* Si0.5Ge0.5(100) carrying OH on the Si and H on the Ge of each dimer, alternately on either side of the row, reaction Ge-H* + Ru(tmm)(CO)3 → Ge-Ru(CO)3(tmm·H)* (Ru(tmm)(CO)3 = tricarbonyl(trimethylenemethane)ruthenium) at a full inhibitor layer of (dimethylamino)trimethylsilane (bound by SiMe3(NMe2) + H* → SiC3H9* + C2H7N; 3.3 per nm²), less one molecule per cell,, 1.22 nm² periodic slab, gas held at 10 Pa: transition-state theory on rev-vdW-DF2//r²SCAN+rVV10 (remark: not checked against measurements; from a constrained structure, not a true saddle; one random arrangement of the alloy; with estimated vibrations) log10 of the rate constant of the reaction from the adsorbed state in s⁻¹ (250 °C) -0.9
* 0.25 ML O(hcp)/Ru(0001) in the (2×2) phase, reaction Ru(EtCp)2 → C14H17Ru* + H* (by C-H scission, with the H going to the surface's O; Ru(EtCp)2 = bis(ethylcyclopentadienyl)ruthenium) at a full inhibitor layer of aniline (bound by aniline → C6H6N* + ½ H2; 4.0 per nm²), less one molecule per cell,, 1.76 nm² periodic slab, gas held at 10 Pa: transition-state theory on r²SCAN+rVV10 (remark: not checked against measurements; an unconfirmed saddle; the product can fall back, so it assumes a further step that takes 1 s; with estimated vibrations) log10 of the net rate per site in s⁻¹, ignoring competing reactions (150 °C) -12.7, log10 of the net rate per site in s⁻¹, ignoring competing reactions (250 °C) -13.0, log10 of the net rate per site in s⁻¹, ignoring competing reactions (350 °C) -13.1
* bare copper(111), reaction Ru(tmm)(CO)3 → Ru(tmm)(CO)2* + CO* (Ru(tmm)(CO)3 = tricarbonyl(trimethylenemethane)ruthenium) at a full inhibitor layer of imidazole (bound by imidazole → C3H3N2* + ½ H2; 6.1 per nm²), 1.48 nm² of surface per supercell: r²SCAN+rVV10 (remark: not checked against measurements; a higher saddle may lie on the way; a surface atom is drawn up, over an unknown barrier; from a constrained structure, not a true saddle) transition-state energy (relative to the separated reactants) 2.36 eV, activation barrier (from the adsorbed state) 2.81 eV, shift of the transition-state energy by the inhibitor (inhibited less uninhibited surface, each at its best site) 2.98 eV
* a-Si3N4 with 4.3 NH2/nm² and 4.3 NH/nm², reaction N-H* + HfCp(NMe2)3 → N-Hf(C5H5)(NMe2)2* + HNMe2 (HfCp(NMe2)3 = (cyclopentadienyl)tris(dimethylamido)hafnium) at a full inhibitor layer of octylphosphonic acid (bound by OctPO3H2 + NH2* → PC8H18O3* + NH3; 4.3 per nm²), less one molecule per cell,, 1.16 nm² of surface per supercell: rev-vdW-DF2//r²SCAN+rVV10 (remark: not checked against measurements; from a constrained structure, not a true saddle; its edge-sharing tetrahedra may be unusually reactive; one patch of a glass that a learned potential made; the reference layer relaxed to a lower form; the slab has a lower form) transition-state energy (relative to the separated reactants) 6.10 eV, activation barrier (from the adsorbed state) 6.73 eV, shift of the transition-state energy by the inhibitor (inhibited less uninhibited surface, each at its best site) 6.41 eV
* (101) surface of α-cristobalite SiO2 at a coverage of 4.9 OCH3 nm⁻², reaction C-H* + RuO4 → C-(RuO4·H)*, 1.63 nm² of surface per supercell: r²SCAN+rVV10 Bader charge of the reacting C atom at the transition state 0.56 e, Bader charge of the reacting H atom at the transition state 0.38 e
* W(110) with a (2×1) array of threefold-coordinated O adatoms at a coverage of 0.5 ML, tricarbonyl(trimethylenemethane)ruthenium adsorbed on a full inhibitor layer of (dimethylamino)trimethylsilane (bound by SiMe3(NMe2) → SiC3H9* + C2H6N*; 1.2 per nm²), less one molecule per cell,, 1.70 nm² of surface per supercell: r²SCAN+rVV10 (remark: not checked against measurements) molecular adsorption energy (negative if bound) -0.79 eV
* hydroxylated m-ZrO2(-111) at a bridging OH density of 4.5 per nm², functionalised by O-H* + MoOCl4 → O-MoOCl3* + HCl, H2 adsorbed, 1.33 nm² of surface per supercell: ωB97M-V//r²SCAN+rVV10 (remark: not checked against measurements) molecular adsorption energy (negative if bound) -0.20 eV
* amorphous HfO2 with 6.7 OH per nm², reaction C8H11O2Si* + H2O → C8H12O3Si + H* at a full inhibitor layer of trimethoxy(phenyl)silane (bound by SiPh(OMe)3 + H* → SiC8H11O2* + CH4O; 2.5 per nm²), 1.19 nm² cell: ωB97M-V//r²SCAN+rVV10 (remark: r2SCAN+rVV10 missed its lab check on layers' densities and losses; a higher saddle may lie on the way; one patch of a glass that a learned potential made) activation barrier (from the adsorbed state) 1.80 eV, transition-state energy (relative to the separated reactants) 0.99 eV
* hydroxylated w-ZnO(0001) with 5.6 bridging OH nm⁻², reaction Ru(EtCp)2 → Ru(EtCp)* + EtCp* (Ru(EtCp)2 = bis(ethylcyclopentadienyl)ruthenium) at a full inhibitor layer of (dimethylamino)trimethylsilane (bound by SiMe3(NMe2) + H* → SiC3H9* + C2H7N; 2.8 per nm²), 1.44 nm² of surface per supercell: rev-vdW-DF2//r²SCAN+rVV10 (remark: not checked against measurements; from a constrained structure, not a true saddle; other bonds change too; the polar slab has an unscreened field) transition-state energy (relative to the separated reactants) 5.52 eV, activation barrier (from the adsorbed state) 5.98 eV, shift of the transition-state energy by the inhibitor (inhibited less uninhibited surface, each at its best site) 4.74 eV
* bare Cu(111) versus amorphous Al2O3 with 7.2 F per nm², initial uptake of tetrakis(ethylmethylamido)hafnium with no inhibitor, precursor at 10 Pa: transition-state theory on r²SCAN+rVV10 (no better than guessing on published processes) (remark: this method missed its lab check on sticking probabilities; first steps on ideal surfaces, not a film's selectivity; one patch of a glass that a learned potential made; the slab has a lower form; this approach missed its lab check on selectivity; uptake on Cu(111) may be too high; uptake on fluorinated Al2O3 may be too high) log10 of the uptake rate on Cu(111) over that on fluorinated Al2O3 (150 °C) 0.0, log10 of the uptake rate on Cu(111) over that on fluorinated Al2O3 (250 °C) 0.0, log10 of the uptake rate on Cu(111) over that on fluorinated Al2O3 (350 °C) 0.0
* bare cubic TaN(100), distorted, reaction Hf(NMe2)4 → C8H23HfN4* + H* (by C-H scission, on the surface's metal atoms; Hf(NMe2)4 = tetrakis(dimethylamido)hafnium), 1.54 nm² cell: r²SCAN+rVV10 (remark: a structure isn't fully relaxed; the ideal slab's distortion is peculiar to this cell) C-H distance at the transition state (a bond that the reaction breaks) 1.43 Å, lower bound on the transition state's imaginary frequency 1100 cm-1, zero-point correction to the transition-state energy (relative to the separated reactants) 0.05 eV
* amorphous WO3 with 4.1 OH per nm² (a model of tungsten's native oxide), reaction Ru(tmm)(CO)3 → Ru(tmm)(CO)2* + CO (Ru(tmm)(CO)3 = tricarbonyl(trimethylenemethane)ruthenium) at a full inhibitor layer of 3-hexyne (bound by hexyne + H* → C6H11*; 2.7 per nm²), 1.46 nm² cell, gas at 10 Pa: transition-state theory on rev-vdW-DF2//r²SCAN+rVV10 (remark: not checked against measurements; from a constrained structure, not a true saddle; one patch of a glass that a learned potential made; with estimated vibrations) Arrhenius activation energy of the reaction from the adsorbed state (250 °C) 2.32 eV, log10 of the rate constant of the reaction from the adsorbed state in s⁻¹ (250 °C) -9.3, log10 of the reverse rate constant in s⁻¹ (250 °C) 10.2, log10 of the reaction probability per collision (250 °C) -22.4
* clean NiAl(110), reaction HfCl4 → HfCl3* + Cl* at a full inhibitor layer of butanethiol (bound by BuSH → C4H9S* + ½ H2; 6.5 per nm²), less one molecule per cell,, 0.92 nm² periodic slab, gas held at 10 Pa: transition-state theory on optB88-vdW//r²SCAN+rVV10 (remark: not checked against measurements; the reference layer relaxed to a lower form; with estimated vibrations) Arrhenius activation energy of the reaction from the adsorbed state (250 °C) 1.70 eV, log10 of the rate constant of the reaction from the adsorbed state in s⁻¹ (250 °C) -3.9, log10 of the reverse rate constant in s⁻¹ (250 °C) 0.4, log10 of the forward rate per site in s⁻¹, ignoring the reverse reaction (250 °C) -12.1
* Si(100)-(2×1), with one H on each dimer atom, carrying the product of Ru(PhEt)(Et-chd) → Ru(PhEt)* + Et-chd, reaction RuH(PhEt)* + H2 → RuH(H2)* + PhEt, 1.18 nm² periodic slab, gas held at 10 Pa: transition-state theory on optB88-vdW//r²SCAN+rVV10 (remark: not checked against measurements; a lower path may exist; the adsorbed product is no minimum; the precursor's own reaction is doubtful; the products lie above the transition state) log10 of the net rate per site in s⁻¹, ignoring competing reactions (150 °C) -12.5, log10 of the net rate per site in s⁻¹, ignoring competing reactions (250 °C) -8.5, log10 of the net rate per site in s⁻¹, ignoring competing reactions (350 °C) -5.9, log10 of the net rate per site in s⁻¹, ignoring competing reactions (450 °C) -4.0
* bare TiN(100), tricarbonyl(trimethylenemethane)ruthenium adsorbed on a full inhibitor layer of imidazole (bound by imidazole → C3H3N2* + ½ H2; 3.9 per nm²), less one molecule per cell,, 1.78 nm² cell: transition-state theory on r²SCAN+rVV10 (remark: not checked against measurements; with estimated vibrations) Arrhenius activation energy of molecular desorption (250 °C) 1.30 eV, log10 of the prefactor of molecular desorption in s⁻¹ (250 °C) 19.3, log10 of the rate constant of molecular desorption in s⁻¹ (150 °C) 3.8, log10 of the rate constant of molecular desorption in s⁻¹ (250 °C) 6.8, log10 of the rate constant of molecular desorption in s⁻¹ (350 °C) 8.8
* clean, unfunctionalized surface of amorphous Al2O3, reaction Ru(dmbd)(CO)3 → RuC9H10O3* (in which its C bonds to the surface's O; Ru(dmbd)(CO)3 = tricarbonyl(2,3-dimethylbutadiene)ruthenium), 1.11 nm² periodic slab, gas held at 10 Pa: transition-state theory on r²SCAN+rVV10 (remark: this method missed its lab check on sticking probabilities; one patch of a glass that a learned potential made; the product can fall back, so it assumes a further step that takes 1 s) log10 of the net rate per site in s⁻¹, ignoring competing reactions (150 °C) -0.8, log10 of the net rate per site in s⁻¹, ignoring competing reactions (250 °C) -3.7, log10 of the net rate per site in s⁻¹, ignoring competing reactions (350 °C) -5.7, log10 of the net rate per site in s⁻¹, ignoring competing reactions (450 °C) -7.1
* bare rhodium(111), reaction SiMe3(NMe2) → C5H14NSi* + H* (by C-H scission; SiMe3(NMe2) = (dimethylamino)trimethylsilane), 0.99 nm² of surface per supercell: RPBE//r²SCAN+rVV10 (remark: r2SCAN+rVV10 missed its lab check on barriers; its electronic state is in doubt; r2SCAN+rVV10's magnetism here may be an artefact) activation barrier (from the adsorbed state) 0.65 eV, transition-state energy (relative to the separated reactants) 1.28 eV
* Cu2O(100) with a bridging-OH density of 5.6 nm⁻² (copper native-oxide model), holding the O-MoOF3* left when MoOF4 reacts with O-H* and releases HF, reaction MoOF3* + H2 → MoHF3(OH)*, 1.43 nm² of surface per supercell: optB88-vdW//r²SCAN+rVV10 (remark: not checked against measurements; the precursor's own reaction is doubtful) activation barrier (from the adsorbed state) 1.67 eV, transition-state energy (relative to the separated reactants) 1.57 eV, reaction energy (from the separated reactants to the adsorbed products) 1.12 eV
* bare Mo(110), MoCl5 adsorbed on a full inhibitor layer of iodoethane (bound by EtI → C2H5* + I*; 2.6 per nm²), 1.54 nm² cell: rev-vdW-DF2//r²SCAN+rVV10 (remark: not checked against measurements; the inhibitors move aside, over an unknown barrier) molecular adsorption energy (negative if bound) -3.84 eV
* bare platinum(111), tris(acetylacetonato)ruthenium adsorbed, 1.67 nm² of surface per supercell: r²SCAN+rVV10 (remark: its electronic state is in doubt; the adsorbed molecule has a nearly broken bond) shortest distance from the molecule's C to the surface's Pt 2.15 Å, shortest distance from the molecule's Ru to the surface's Pt 2.68 Å, shortest distance from the molecule's O to the surface's Pt 2.21 Å, elongation of the molecule's most stretched Ru-O bond on adsorption 115 %, net Bader charge of the adsorbed molecule 0.17 e
* bare WC(0001), ending in W, reaction Ru(tmm)(CO)3 → Ru(tmm)(CO)2* + CO* (Ru(tmm)(CO)3 = tricarbonyl(trimethylenemethane)ruthenium) at a full inhibitor layer of (dimethylamino)trimethylsilane (bound by SiMe3(NMe2) → SiC4H12N* + CH3*; 1.1 per nm²), 0.88 nm² cell, gas at 10 Pa: transition-state theory on optB88-vdW//r²SCAN+rVV10 (remark: not checked against measurements; with estimated vibrations) Arrhenius activation energy of the reaction from the adsorbed state (250 °C) 0.21 eV, log10 of the rate constant of the reaction from the adsorbed state in s⁻¹ (250 °C) 11.1, log10 of the reverse rate constant in s⁻¹ (250 °C) 9.0, log10 of the forward rate per site in s⁻¹, ignoring the reverse reaction (250 °C) 4.2
* amorphous Ta2O5 with 4.7 OH/nm², reaction Ru(tmm)(CO)3 → Ru(tmm)(CO)2* + CO (Ru(tmm)(CO)3 = tricarbonyl(trimethylenemethane)ruthenium) at a full inhibitor layer of butylphosphonic acid (bound by BuPO3H2 + OH* → PC4H10O3* + H2O; 4.7 per nm²), less one molecule per cell,, 1.27 nm² of surface per supercell: ωB97M-V//r²SCAN+rVV10 (remark: not checked against measurements; a surface atom is drawn up, over an unknown barrier; one patch of a glass that a learned potential made; the reference layer relaxed to a lower form; the slab has a lower form) reaction energy (from the separated reactants to the separated products) 2.24 eV
* bare iridium(111), tetrakis(dimethylamido)hafnium adsorbed on a full inhibitor layer of aniline (bound by aniline → aniline*; 1.3 per nm²), less one molecule per cell,, 1.59 nm² periodic slab, gas held at 10 Pa: transition-state theory on optB88-vdW//r²SCAN+rVV10 (remark: not checked against measurements; with estimated vibrations) log10 of the equilibrium fractional coverage by the intact molecule, ignoring reactions (250 °C) 0.0
* amorphous MoO3, OH coverage 4.1 nm⁻² (native MoOx model), reaction O-H* + Ru(EtCp)2 → O-Ru(EtCp)* + EtCpH (Ru(EtCp)2 = bis(ethylcyclopentadienyl)ruthenium) at a full inhibitor layer of bis(dimethylamino)dimethylsilane (bound by SiMe2(NMe2)2 + H* → SiC4H12N* + C2H7N; 2.0 per nm²), 1.46 nm² periodic slab, gas held at 10 Pa: transition-state theory on rev-vdW-DF2//r²SCAN+rVV10 (remark: not checked against measurements; a higher saddle may lie on the way; a spectator ligand has slipped on or left its metal; a structure isn't fully relaxed; no saddle was found; one patch of a glass that a learned potential made; the products lie above the transition state; with estimated vibrations) log10 of the net rate per site in s⁻¹, ignoring competing reactions (150 °C) -23.8, log10 of the net rate per site in s⁻¹, ignoring competing reactions (250 °C) -19.4, log10 of the net rate per site in s⁻¹, ignoring competing reactions (350 °C) -16.3
* disordered RuO2 adlayer on Ru(0001) with surface OH coverage of 3.8 per nm² (model of native RuOx on Ru), reaction C5H7O2* + H* → Hacac at a full inhibitor layer of acetylacetone (enol) (bound by Hacac + OH* → C5H7O2* + H2O; 2.5 per nm²), 1.57 nm² of surface per supercell: optB88-vdW//r²SCAN+rVV10 (remark: r2SCAN+rVV10 missed its lab check on layers' densities and losses; its electronic state is in doubt; one patch of a glass that a learned potential made; other bonds change too) reaction energy (to the adsorbed products) 1.81 eV, reaction energy (to the separated products) 2.97 eV, desorption energy of the gaseous product 1.16 eV